Simulation summary

formula, symmetry, case, functional, remark, result
Si diffusion along the Σ3 (112)[1-10] symmetric tilt grain boundary in fcc Al, -, -, RPBE, the same calculation in r2SCAN missed its lab check, "relative energy of substitutional Si, referenced to the most stable Si state there 0.00 eV; energy of the Si_Al–V_Al pair relative to the most stable Si state there 0.41 eV; energy of interstitial or interstitialcy Si above the most favourable Si configuration there 0.30 eV"
"thermal ALD of Mo2N on Mo/N-terminated β-Mo2N(001) from Mo((CH3)3CN)2(N(CH3)2)2, then NH3", -, "doses: 10 Pa for 2 s then 100 Pa for 10 s, with 5 s purges", a mean-field microkinetic model on optB88-vdW//rev-vdW-DF2 (worse than guessing on published processes), "this model missed its lab check; the model lacks some of a nitride's states, so a lack of growth may be false; the model has no sink for the precursor's carbon, so any that stays limits growth; saturation is unsure, as dense layers rebuild the surface; no growth of Mo2N, with solid C favoured; that may be false, as this functional puts deposition too far uphill", net growth per cycle of molybdenum at a deposition temperature of 100 °C 0.00 atoms/nm²; net growth per cycle of nitrogen at a deposition temperature of 100 °C 0.00 atoms/nm²; net growth per cycle of molybdenum at a deposition temperature of 200 °C 0.00 atoms/nm²; net growth per cycle of nitrogen at a deposition temperature of 200 °C 0.00 atoms/nm²; net growth per cycle of molybdenum at a deposition temperature of 300 °C 0.00 atoms/nm²; net growth per cycle of nitrogen at a deposition temperature of 300 °C 0.00 atoms/nm²
α-cristobalite SiO2(101) with 4.9 single silanols per nm², -, "band of the Si-O stretch of OH bonded to Si (mixed with the motion of the slab's own bonds; bend of OH bonded to Ge; 6 modes per cell) at the reacting site before the step Ge-O-H* + HfCl4 → Ge-O-HfCl3* + HCl (earlier: GeCl4 binds at O-H and loses Cl as HCl, then H2O replaces the grafted group's Cl with OH, releasing HCl (three times)), 1.6 nm² cell", r2SCAN+rVV10, such values missed their lab check in r2SCAN+rVV10, harmonic vibrational frequency of the band's lowest mode 896 cm-1; highest harmonic frequency in the band 954 cm-1; harmonic wavenumber for polarization perpendicular to the surface 934 cm-1; harmonic IR band position for light polarized parallel to the surface 912 cm-1
amorphous InGaZnO₄ capped with amorphous SiO₂, -, In atom (bonded to 4 O at 2.12 to 2.16 Å and 1 S at 2.48 Å; bonded to the added S; 0.8 Å into the amorphous InGaZnO4 from the interface) at an O vacancy with added S (charge 0; 1.5 Å into the amorphous InGaZnO4 from the interface) in a stack, r2SCAN ΔSCF on HSE06 geometries, atoms' shifts narrowly missed their lab check; one small model of the interface, EB − ⟨EB⟩ for In 3d (average taken inside the amorphous InGaZnO₄ without the defect) 0.99 eV
polar orthorhombic (Pca21) HfO₂ with Y on 12.5% of the cation sites and compensating vacancies on 3.12% of the O sites, -, "(111) epitaxial film, biaxial strain of 0%, alloy modelled by one Hf₂₈Y₄O₆₂ SQS, spatially uniform switching via a tetragonal structure", r²SCAN, not checked against measurements; the tetragonal structure is distorted, "polarisation switching barrier 44.4 meV per formula unit; ΔE between final and initial polarization states, E_final − E_initial, with dopants kept on their original sites 36.0 meV per formula unit; spontaneous polarisation along c, taken as half the switched charge 36.9 μC/cm2"
orthorhombic hafnium oxide, "Pca2₁, No. 29", "Zr(Hf)-Zr(Hf) pair, charge -1, spin 1/2, about C1 symmetry, nucleus: Hf with 7 O at 2.06 to 2.23 Å, 3.51 Å from the atom with the most spin", PBEsol on HSE06 geometries, hardly checked against measurements for such a metal; the electron may be partly the host's own; the isotropic part lacks core polarization, isotropic hyperfine coupling constant of ¹⁷⁷Hf 28.4 MHz; ¹⁷⁷Hf anisotropic hyperfine parameter b (A∥ = a + 2b) -0.86 MHz
a-In₂O₃, -, "O atom (bonded to 4 In; 3.65 Å from the defect) (the lower in coupling of 2 such) at interstitial H (charge -1; as a hydroxyl; nearest metals In at 2.5 Å, In at 2.6 Å, In at 2.6 Å, In at 2.7 Å and In at 3.0 Å)", LAK on r2SCAN geometries, "such values missed their lab check; a learned potential made the glass; it may ionize in a larger cell; metals trap two of the electrons, and in HSE06 such forms are almost never as stable as charge +1; includes a lasting rearrangement of the glass", nuclear quadrupole coupling constant C_Q of ¹⁷O -3.26 MHz
TaN, P-62m, "ε-phase structure, in tension along [2-1-10], other stresses relaxed", r²SCAN, -, energy relative to the unstrained structure at 1% tensile strain 1.6 meV atom⁻¹; energy relative to the unstrained structure at 2.5% tensile strain 9.9 meV atom⁻¹; energy relative to the unstrained structure at 5% tensile strain 38.5 meV atom⁻¹; energy relative to the unstrained structure at 7.5% tensile strain 83.8 meV atom⁻¹; energy relative to the unstrained structure at 10% tensile strain 143.8 meV atom⁻¹; energy relative to the unstrained structure at 12.5% tensile strain 216.4 meV atom⁻¹